First-principles data

| formula | system | theory | remark | result |
|---|---|---|---|---|
| gas-phase dissociative ionization e⁻ + TeH(OSiMe3) → Te(OSiMe3)⁺ + H + 2 e⁻ | - | PBE0-D3(BJ)//ωB97X-D3(BJ) | not checked against measurements | 0 K thermochemical limit for the reaction 10.34 eV |
| AlI<sub>4</sub>(a) → AlI<sub>3</sub>(a) + I(a) on the Al-terminated (110) face of Al<sub>3</sub>Ta | - | harmonic transition-state theory on RPBE//rev-vdW-DF2 | a bond is so stretched that an adsorbate may be little more than its pieces | log10 of the rate constant of the forward reaction in s⁻¹ at 200 °C 12.0; log10 of the rate constant of the forward reaction in s⁻¹ at 300 °C 12.0; log10 of the rate constant of the forward reaction in s⁻¹ at 400 °C 12.0 |
| gaseous AlMe3(NHMe2) | name: (dimethylamine)trimethylaluminium | binary-encounter-Bethe (BEB) theory on Hartree-Fock orbitals with an ωB97M-V threshold | not checked against measurements | σ<sub>max</sub> (total electron-impact ionization) 20.5 Å²; electron impact energy at maximum σ<sub>ion</sub> 70 eV |
| O-site N dopant in amorphous InGaZnO (In/Ga/Zn = 4/1/1) | charge +1, as N bonded to an O, with O bonded to In at 2.09 Å, In at 2.56 Å, and N bonded to In at 2.13 Å, In at 2.14 Å, In at 2.22 Å | r2SCAN | a learned potential made the glass | O-N bond length 1.529 Å; maximum harmonic wavenumber ν̃_max of the defect atoms, host held fixed 752 cm^-1; net Bader charge of that oxygen atom -0.86 e; net Bader charge of that nitrogen atom -0.91 e |
| D019 La<sub>3</sub>Al | crystal structure from r2SCAN | r2SCAN + SOC + Boltzmann transport with a constant mean free path | the same calculation in r2SCAN missed its lab check | apparent carrier density 1/(e·abs(⟨R<sub>H</sub>⟩)) at 295 K 5.63 ×10²² cm⁻³; Hall mobility at 295 K normalized to a 1 nm mean free path 0.726 cm²/Vs |
| Nb_Hf at the 180° domain wall on (010) in polar orthorhombic HfO<sub>2</sub> (space group Pca2_1) | tetragonal mode in antiphase across the wall, in-register polar layers (Pbca-like), +1 charge state, defect position (0, 0, 0) in nonpolar parent cell units, one defect every 53 Å² of wall | LDA on r2SCAN+rVV10 geometries | not checked against measurements; uncorrected for its images' field, which can attract the wall | defect binding energy at the domain wall, where positive values favor binding -0.004 eV; magnitude of the defect energy difference between the two domains 0.000 eV |
| gaseous LiF⁺ | doublet, cation of: lithium fluoride | ωB97X-D3(BJ) | - | zero-point energy E<sub>ZP</sub> 0.017 eV; ω<sub>harm</sub> 279 cm^-1 |
| adsorbed CH<sub>3</sub> on the Al-terminated γ-TiAl(110) surface | - | r2SCAN+rVV10//rev-vdW-DF2 | the same calculation in rev-vdW-DF2 missed its lab check on binding energies; the slab's lower magnetic state isn't used | adsorption Gibbs free energy ΔG<sub>ads</sub>(T, p) at T = 200 °C and p = 10 Pa, harmonic approximation -0.55 eV; adsorption Gibbs free energy ΔG<sub>ads</sub>(T, p) at T = 300 °C and p = 10 Pa, harmonic approximation -0.34 eV; adsorption Gibbs free energy ΔG<sub>ads</sub>(T, p) at T = 400 °C and p = 10 Pa, harmonic approximation -0.12 eV |